With r²SCAN, we obtain for MgCoFeO4 (Imma) a volume of 9.8 Å³ per atom. With r²SCANh, we obtain for La8Ti7IrNb7MoO48 (P1) a volume of 12.5 Å³ per atom. Calculations on LiZn5Ti12O30 (Cm) with r²SCAN yield a volume of 11.4 Å³ per atom. Calculations on LiScTe2 (R-3m) with r²SCAN yield a volume of 26.2 Å³ per atom.